Calculated properties

When ZnBe3O4(100) surface in I-42m, tetragonal (8.0 Å thick film) is calculated with HSE06 hybrid DFT, the specific surface energy is 3.1 J m⁻².
When Au2GeSb(11-20) surface in R-3m, rhombohedral (4.0 Å thick film) is calculated with HISS (remark: doubtful: it includes the strain energy of another functional's geometry), the specific surface energy is 0.6 J m⁻².
When the (100) surface of Cd5S3Te2 in Imm2 (8.6 Å film) is calculated with r2SCAN+D3(BJ)-ATM, the specific surface energy is 0.4 J m⁻².
When the (010) surface of MoInO4 in Cmmm (6.8 Å film) is calculated with r2SCAN+rVV10, the specific surface energy is 0.9 J m⁻².